r²SCAN+rVV10 run on free-standing HfO₂ slab (parent phase: antipolar orthorhombic Pbca, orientation: (100), cation layers: 6), indexed on a 10.0 × 5.2 × 5.0 Å cell, with 1 × (O added as a peroxide) on each face per 26 Å² cell (remark: not checked against measurements; rough) finished: energy of a triplet state above the singlet = 3.8 eV